Calculated properties

1. clean (0001) facet of α-phase Al$_{2}$O$_{3}$, ordered monolayer of the sulfonic acid C4H10O3S (R-SO3H → RSO3* + H*, R = butyl, H* on a surface anion), 5.11 molecules per square nanometre, with 1 in the computational cell: optB88-vdW on rev-vdW-DF2 geometries (remark: this kind of calculation missed its lab check; such changes were mostly too negative) change in work function after coating, taken as the vacuum-level step with band bending neglected -2.05 eV
2. hydroxylated wurtzite ZnO(0001), with 5.6 bridging OH per nm², reaction O-ZnEt* + O3 → O-Zn(OOOEt)* (oxidant's insertion; following O-H* + ZnEt2 → O-ZnEt* + C2H6; the grafted Zn is bonded to one O and one OH of the surface), 1.08 nm² cell: r2SCAN+rVV10 (remark: the polar slab has an unscreened field) q$_{Bader}$ of the reacting Zn atom at the TS 1.29 e, q$_{Bader}$ of the reacting C atom at the TS -0.07 e
3. Cu + In system (two neutral atoms in free space), head-on approach along the lowest potential curve found, at the stated c.m. energy: scalar-relativistic MP2 (remark: not checked against measurements; less sure, as one determinant describes the pair poorly) turning-point distance for a collision energy of 100 eV 1.103 angstrom
4. amorphous HfAl2O5, one H2O molecule: r2SCAN on r2SCAN+rVV10 geometries (remark: not checked against measurements; a learned potential made the glass; for the intact gas, which may also react with the glass; may be too low, as a cell with no path isn't counted; in some cells counted from a lower form of the glass, or the gas reacts beyond the saddle) median E$_{a}$ for diffusion (highest transition state on the easiest route through the glass vs. the most stable site, n = 2 cells) 2.53 eV
5. chlorine interstitial defect in a-In-Zn-O, In/Zn = 2/1, at a site where it rests at charge -1 as a chloride ion, with Cl bonded to Zn at 2.38 Å, Zn at 2.39 Å, In at 2.67 Å, Fermi level at the conduction band minimum, against ½Cl2: HSE06 (relaxed in HSE06) (remark: a learned potential made the glass; not checked against measurements; one site in one model; includes a lasting rearrangement of the glass) E$_{f}$ (q = -1) -0.06 eV
6. platinum cobalt oxide delafossite, structure optimized with r2SCAN: HSE06 + Boltzmann transport with a constant mean free path (remark: the same calculation in r2SCAN missed its lab check; the mean Hall coefficient's sign depends on the scattering that is assumed; may not be converged; so anisotropic that a polycrystal's value can lie far from the mean; numerically unsure, as it hardly conducts in one direction) low-field ordinary Hall constant at 295 K for a field applied along the a direction (positive if hole-like) -2.20 ×10⁻¹⁰ m³/C, ordinary Hall coefficient R$_{0}$ in the low-field limit (T = 295 K, H ∥ c, negative for electrons) -2.29 ×10⁻¹⁰ m³/C, ordinary R$_{H}$ at 295 K (low-field limit, directional average, negative if electron-like) -2.23 ×10⁻¹⁰ m³/C
7. CHCHCHC* → CCHCHC* + H* on the Si-terminated C54-TiSi$_{2}$(111) surface: optB88-vdW//rev-vdW-DF2 (remark: not checked against measurements; the surface itself rearranges) ΔE$_{r}$ (each adsorbed species calculated separately) 0.35 eV
8. [InF$_{3}$(OH)(H$_{2}$O)$_{2}$]⁻ anion in water, octahedral structure, 2S + 1 = 1: ωB97M-V/SMD//B3LYP-D4 with 12 explicit outer waters intrinsic atomic orbital charge summed over the explicit outer waters -0.11 e
9. diamond cubic Si [Fd-3m], Sb on Si's site next to a vacancy of Si, charge -2, spin 1/2, about D3d symmetry, nucleus: Si with 4 Si at 2.36 Å, 3.84 Å from the atom with the most spin, mean of 6 alike: HSE06 (remark: probably depends on the cell's size; sensitive to the k-mesh; rough, as it's sensitive to the k-mesh; the isotropic part lacks core polarization) ²⁹Si isotropic hyperfine coupling constant -4.36 MHz, ²⁹Si dipolar hyperfine coupling T (A∥ = a$_{iso}$ + 2T) -0.13 MHz
10. substitutional W on the Ni site at the Σ5(310)[001] symmetric tilt grain boundary of CsCl-type NiAl, areal solute density 1.29 atoms/nm²: PBEsol (remark: not checked against measurements) segregation energy relative to the equivalent site in bulk NiAl (negative if bound), most stable site -1.34 eV
11. a-InGaZnO$_{4}$ (low density, 5.53 g/cc), O atom (bonded to 1 In, 2 Ga and 1 Zn; 3.93 Å from the defect) at interstitial H (charge +1; as a hydroxyl; nearest metals Zn at 2.6 Å, In at 2.7 Å, In at 2.8 Å, Ga at 3.2 Å and Ga at 3.2 Å): r2SCAN (remark: not checked against measurements; a learned potential made the glass; includes a lasting rearrangement of the glass; without the cell's charged background, about 0.2 eV higher per unit of positive charge; with the core hole its sign may differ) initial-state ΔBE(O 1s) vs. the O mean in the defect-free film 0.56 eV, initial-state oxygen 1s core-electron binding energy minus that of the same atom without the defect 0.05 eV
12. bare Mo(110) surface, MoO2Br2 adsorbed, 1.12 nm² periodic slab, gas held at 10 Pa: transition-state theory on rev-vdW-DF2//r2SCAN+rVV10 (remark: this method missed its lab check on desorption; the adsorbed molecule has a nearly broken bond) log10 θ$_{eq}$ of the intact molecule at 250 °C, neglecting reactions 0.0
13. SiON wet-etch step in which F⁻ cleaves the Si-N bond of the model cluster Si(OSiH$_{3}$)$_{2}$(NH$_{2}$)-NHSiH$_{3}$ in water, explicit solvation by 3 further H2O, 1 mol dm⁻³ etchant, by an associative mechanism: ωB97M-V/SMD//B3LYP-D4 (remark: this method missed its lab check) electronic energy of adduct INT3 minus the sum of the electronic energies of the isolated reactants -76.4 kJ/mol, E$_{el}$(TS4, H transfer) − E$_{el}$(separated reactants) -40.7 kJ/mol, electronic energy of the fourth intermediate (an adduct) with respect to the isolated reactants -50.2 kJ/mol, electronic energy of the fifth transition state relative to the separated reactants (H transfer) -28.4 kJ/mol, electronic energy of the fifth intermediate (adduct) relative to the separated reactants -31.9 kJ/mol, electronic energy of the sixth transition state relative to the separated reactants (Si-N breaks) -24.5 kJ/mol
14. perovskite NdScO3, stress-free, space group Pnma, pseudocubic axes a ≤ b ≤ c, single domain at 0 K and fixed strain: LDA static dielectric constant along a 23.6, static permittivity ε$_{b}$ 23.7, static permittivity ε$_{c}$ 23.7
15. amorphous SiO2 with 4.1 OH per nm², carrying the product of O-H* + MoCp2H2 → O-MoH(C5H5)2* + H2, H2 adsorbed, 1.45 nm² periodic slab, gas held at 10 Pa: transition-state theory on ωB97M-V//r2SCAN+rVV10 (remark: not checked against measurements; one patch of a glass that a learned potential made; the precursor's own reaction is doubtful; the slab has a lower form) log10 θ$_{eq}$ of the intact molecule at 250 °C, neglecting reactions -7.4
16. a free-standing (111) film of 8 cation layers cut from polar orthorhombic (Pca21) ZrO2, polar axis c, with 4 × (O replaced by 2 F) on each face per 46 Å² cell: r2SCAN+rVV10 (remark: not checked against measurements) percent change in the distance between cation planes 1 and 2 with respect to the bulk (counting from the positively polarized surface) 6.7 %, percent change in the distance between cation planes 2 and 3 with respect to the bulk (counting from the positively polarized surface) 0.2 %, percent change in the distance between cation planes 3 and 4 with respect to the bulk (counting from the positively polarized surface) 0.6 %, percent change in the distance between cation planes 4 and 5 with respect to the bulk (counting from the positively polarized surface) 0.8 %, percent change in the distance between cation planes 5 and 6 with respect to the bulk (counting from the positively polarized surface) 0.7 %, percent change in the distance between cation planes 6 and 7 with respect to the bulk (counting from the positively polarized surface) 0.7 %
17. Ta(NtBu)(NEt2)3 adsorbed on Ru(0001), with a full layer of H in fcc hollows, coverage 0.63 per nm², reacted: TaC16H40N4 (with H from the surface, unbound): r2SCAN+rVV10 (remark: not checked against measurements; other products may be lower) adsorption energy with surface reaction, referenced to the gas-phase molecule (exothermic negative) -1.80 eV
18. bare Cu(111) surface, reaction RuO4 → RuO3* + O*, 0.88 nm² periodic slab, gas held at 10 Pa: transition-state theory on optB88-vdW//r2SCAN+rVV10 (remark: r2SCAN+rVV10 missed its lab check on sticking probabilities; a higher saddle may lie on the way; the product can fall back, so it assumes a further step that takes 1 s) log₁₀ of the net reaction rate per surface site (s⁻¹) at 150 °C, side reactions ignored -4.2, log₁₀ of the net reaction rate per surface site (s⁻¹) at 250 °C, side reactions ignored -3.3, log₁₀ of the net reaction rate per surface site (s⁻¹) at 350 °C, side reactions ignored -2.7, log₁₀ of the net reaction rate per surface site (s⁻¹) at 450 °C, side reactions ignored -2.2
19. zinc-blende GaP [F-43m], vacancy of Ga, charge 0, spin 3/2, about Td symmetry, nucleus: Ga with 4 P at 2.36 Å, 4.58 Å from the atom with the most spin, mean of 12 alike: PBEsol on HSE06 geometries (remark: the isotropic part lacks core polarization) isotropic hyperfine parameter a(⁶⁹Ga) -3.07 MHz, b(⁶⁹Ga) (axial hf term, A∥ = a + 2b) -0.10 MHz
20. amorphous HfO2 with 6.7 OH per nm², F atom (bonded to Cl; one of 2 alike) of intact adsorbed ClF3, coverage 0.84 per nm²: r2SCAN ΔSCF on r2SCAN+rVV10 geometries (remark: its lab check passed, but had no case like this; one small patch, and a learned potential made the glass; at best metastable, as a reacted form is lower; less sure, as electrons probably drifted into a level that the hole pulls down) F 1s binding energy (referenced to the vacuum level of the adsorbate-free surface, calibrated to one measured line) 688.56 eV
21. Heusler Ni$_{2}$ScAl: PBEsol + Boltzmann transport (remark: the same calculation in r2SCAN missed its lab check) phonon-limited electrical resistivity at 295 K 12.9 micro-ohm cm, phonon-limited electrical resistivity at 373 K 16.5 micro-ohm cm, phonon-limited electrical resistivity at 673 K 30.3 micro-ohm cm
22. the gas-phase ligand exchange SiCl4 + AlH3 → SiHCl3 + AlH2Cl: ωB97X-D3(BJ) singlet TS entropy with respect to the isolated reactants (step 1 of 2, 298 K, 1 bar) -138.3 J/(mol K), zero-point energy contribution to the transition-state enthalpy relative to the separated reactants (singlet pathway, step 1 of 2) 9.1 kJ/mol
23. gaseous ZrCl2(NEt2)⁻, singlet, anion of: dichloro(diethylamido)zirconium: ωB97X-D3(BJ) center-to-ligand d$_{min}$(Zr–Cl) 2.410 angstrom, longest Zr–Cl distance from the central atom to a ligand 2.427 angstrom, d(Zr–N) 2.043 angstrom, ∠Cl–Zr–Cl 127 °, minimum Cl-Zr-N angle 113 °, widest Cl–Zr–N angle 119 °
24. Ge:ZrO$_{2}$ (tetragonal P42/nmc, 12.5 cat.% Ge, clustered on adjacent cation sites), no external stress, supercell composition Zr$_{28}$Ge$_{4}$O$_{64}$: r2SCAN+rVV10 effective CN of Ge 4.7, average length of bonds to Ge 1.845 angstrom, effective CN of Zr 6.4, average length of bonds to Zr 2.141 angstrom, effective CN of O 2.9, average length of bonds to O 2.081 angstrom
25. Cd_i in a-SiCN:H ([H] = 39 at.%), q = 0, cell-to-cell mean: r2SCAN (remark: the glass is a bond-switching model) atoms-in-molecules charge of Cd at the migration TS 0.14 e, M$_{tot}$ at the migration TS 0 Bohr magnetons, d$_{NN}$(Cd) at the migration transition state 2.52 angstrom, transition-state strain energy of the glass matrix for migration 0.48 eV
26. aqueous cleavage of the Si-O bond of Si(OSi(OH)3)2(OH)-OSi(OH)3 (a cluster model of SiO2) by HF, explicit solvation by 3 further H2O, 1 mol dm⁻³ etchant, by an associative mechanism: LC-ωPBE-D3(BJ)/SMD//B3LYP-D4 (remark: this method missed its lab check) Gibbs free energy barrier at 25 °C (largest rise from the reactants or any preceding minimum) 63.6 kJ/mol, log10 of the per-bond transition state theory rate in s⁻¹ at 25 °C in 1 M etchant 1.7
27. 4-formula-unit SrTiO$_{3}$ perovskite supercell with 1 Ba substituted for Sr, (001) film at -3% biaxial strain, space group Cmm2, pseudocubic axes a ≤ b, single domain at 0 K and fixed strain: PBEsol (remark: the same calculation in r2SCAN+rVV10 missed its lab check; for one orientation of the dopants; the cell is polar, so this may be a frozen ferroelectric's response; omits the quantum motion that keeps real SrTiO3 non-polar) ⟨ε$_{s}$⟩ 67.0, out-of-plane static κ 35.9, static dielectric constant along a 72.8, static permittivity ε$_{b}$ 92.4, static permittivity ε$_{c}$ 35.9
28. Al(CH$_{3}$)$_{2}$Cl* + ScCl$_{3}$* → Al(CH$_{3}$)$_{2}$Cl$_{2}$* + ScCl$_{2}$* on Al$_{3}$Sc(111) (Al/Sc termination): harmonic transition-state theory on optB88-vdW//rev-vdW-DF2 (remark: the same calculation in rev-vdW-DF2 missed its lab check on barriers; only an estimate, as no saddle converged) log10 of the forward rate constant in site⁻¹ s⁻¹ at 200 °C and unit coverages 1.4, log10 of the forward rate constant in site⁻¹ s⁻¹ at 300 °C and unit coverages 3.4, log10 of the forward rate constant in site⁻¹ s⁻¹ at 400 °C and unit coverages 4.7, log10(k$_{rev}$/s⁻¹) at 300 °C, per site at unit coverages 11.6
29. amorphous InGaZnO_x (In/Ga/Zn molar ratio 1/2/1), In atom (neighbours O at 2.14, 2.27, 2.28, 2.33 and 2.33 Å; H at 1.79 and 2.40 Å; nearest metal Ga at 3.05 Å; 1.79 Å from the defect) at an O vacancy holding two H (charge 0; as two H on metals; the missing O was bonded to 1 In, 2 Ga and 1 Zn; nearest metals Zn at 1.9 Å, Ga at 2.0 Å, In at 2.2 Å, Ga at 3.0 Å and Ga at 3.2 Å): HSE06 on r2SCAN geometries (remark: such values missed their lab check, which had only other elements; a learned potential made the glass; includes a lasting rearrangement of the glass) C_Q(¹¹⁵In) -382 MHz, EFG asymmetry parameter η 0.60
30. substitutional defect Os_W in an unsupported 2H-WSe$_{2}$ sheet one monolayer thick: HSE06 (remark: such sites, shapes and spins missed their lab check) total magnetic moment (spin only) in charge state +2 0.0 Bohr magnetons, nearest-neighbour Os–Se distance in charge state +2 2.49 angstrom, Bader (QTAIM) charge of the Os atom, q = +2 0.22 e, total magnetic moment (spin only) in charge state +1 1 Bohr magnetons, nearest-neighbour Os–Se distance in charge state +1 2.45 angstrom, Bader (QTAIM) charge of the Os atom, q = +1 0.26 e
31. H-passivated Si(001)-2×1, neutral N atom on Si's site, slab area 2.36 nm² per cell: r2SCAN+rVV10 (remark: this method missed its lab check) segregation energy from the ninth atomic layer to the top atomic layer, with that site's H gone to the gas as ½ H2 (negative if favourable) -1.37 eV
32. tetragonal ZrO$_{2}$ (P42/nmc) whose O sites are 3.12% vacant, uncompensated, no external stress, supercell composition Zr$_{32}$O$_{62}$: PBEsol (remark: not checked against measurements) average high-frequency dielectric constant ε$_{∞}$ 6.18